Bi₂Ni₃S₂ (C2/m) by DFT-r2SCAN => formation energy -0.32 eV per atom
HfU₂ (P6₃/mmc), nonmagnetic calculation by DFT-r2SCAN => formation energy 0.01 eV per atom
AlGeLa (I4₁md) by DFT-r2SCAN => formation energy -0.81 eV per atom
P (R-3m) by optB86b-vdW => formation energy 0.10 eV per atom; vs measured: P (red): formation enthalpy -18.4 kJ/mol (298 K, relative to white phosphorus)
N₂OS₃U₃ (Pmmn) by r2SCAN+rVV10 => formation energy -2.11 eV per atom
B₆IrReW (Cm) by DFT-r2SCAN => formation energy -0.28 eV per atom
As₂MnZn₂ (Pmmn) by r2SCAN+rVV10 => formation energy -0.26 eV per atom
KLi(OH)2·H2O (Cc) by r2SCAN+rVV10 => formation energy -1.40 eV per atom